{"formula": "amorphous HfO2 with 6.7 OH/nm²", "case": "reaction O-H* + HfCl4 → O-HfCl3* + HCl at a full inhibitor layer of benzoic acid (bound by PhCOOH + OH* → C7H5O2* + H2O; 5.0 per nm²), less one molecule per cell,, 1.19 nm² cell", "xc": "HSE06-D3(BJ)//r²SCAN+rVV10", "remark": "not checked against measurements; a surface atom is drawn up, over an unknown barrier; one patch of a glass that a learned potential made; the inhibitors move aside, over an unknown barrier", "ΔE_rxn (separated reactants → separated products) [eV]": 0.22}